DFT results

[r2SCAN+rVV10] cesium calcium chloride Cs2CaCl4 [I4/mmm]: formation energy relative to the convex hull = 7 meV per atom, cohesion energy = 3.87 eV/atom, density ρ = 3.05 g/cm^3
[DFT (r2SCAN)] MgTiAu4 [Cmmm]: modulus of rigidity (G) = 46.9 GPa, modulus of elasticity = 127 GPa, Poisson's ratio = 0.35, density ρ = 14 g/cm^3, bulk modulus = 140 GPa, A_U = 2.7
[DFT (r2SCAN)] LaRhCuGa2 [P4/nmm]: mean net atomic charge of La from Bader analysis = 1.56 e, mean net atomic charge of Rh from Bader analysis = -0.84 e, mean net atomic charge of Cu from Bader analysis = -0.63 e, mean net atomic charge of Ga from Bader analysis = -0.05 e
[r2SCAN+rVV10] Y6IrTe2 [P-62m]: total spin magnetic moment with spin-orbit coupling = 0.50 μB per formula unit